| Compound | Space group | Case | Method | Calculated E_g [eV] | measured |
|---|---|---|---|---|---|
| BST 50/50 | P4/mmm | (2,2) superlattice | PBE | 1.8 | Ba0.5Sr0.5TiO3 (alloy, Pm-3m): optical gap 3.05 eV (film, spin-coated at 5500 rpm on Si, annealed at 850 C, Tauc plot from reflectance) |